At the LDA level, CsGaSbH [P3m1, No. 156] (remark: doubtful: the k-mesh, or the interpolation on it, may be too coarse) shows a static dielectric constant κ of 14.